Si dangling bond (backed by three C) with added O near the interface of nitrided SiO2 on the polar faces of 4H-SiC, 0.7 Å into the 4H-SiC from interface 1, the Si face, (0001), of 4H-SiC against nitrided SiO2
functional: r2SCAN
remark: one site in one model; one charge is only metastable; a lower structure may be missing; the passivant also bonds to other atoms; the same calculation in HSE06 missed its lab check
(0/-1) charge transition level above the VBM of 4H-SiC: -0.66 eV

interstitial C atom close to the interface between Al2O3 and 4H-SiC(0001), 3.1 Å into the amorphous Al2O3 from interface 1, the Si face, (0001), of 4H-SiC against Al2O3, bonded to 1 Al + 2 O at charge +2, bonded to 4 Al at charge -4
functional: HISS
remark: one site in one model; a metastable level in HSE06; the same calculation in HSE06 missed its lab check
(0/-1) charge transition level above the VBM of 4H-SiC: 2.13 eV